[DD-r²SCAN] monoclinic hafnium dioxide, nitrogen-on-oxygen substitution adjacent to a nitrogen-on-oxygen substitution (NO–NO), first O site 4-coordinate by Hf, mean 2.20 Å, second O site 4-coordinate by Hf, mean 2.20 Å, spin-only moments 1 μB (charge -1) and 0 μB (charge -2), charge -2 in a higher-lying local minimum (remark: one charge is never the lowest (negative U); the pair isn't bound at some charges; such values missed their lab check): vertical emission energy for radiative electron capture at charge state -1 = 2.91 eV, vertical electron photoionization energy of the defect in charge state -2 = 5.16 eV
[HSE06 hybrid DFT] Si (silicon), boron at a substitutional site adjacent to tellurium at a substitutional site (BSi–TeSi), total magnetic moment 0 μB for q = +1 and 1 μB for q = 0 (remark: depends on the cell's size; such energies were too low in their lab check): vertical emission energy for radiative electron capture at charge state +1 = 0.07 eV, vertical electron photoionization energy of the defect in charge state 0 = 0.12 eV, vertical transition energy for radiative hole capture, initial charge state 0 = 1.02 eV, vertical optical ionization energy, hole to the valence band, initial charge state +1 = 1.06 eV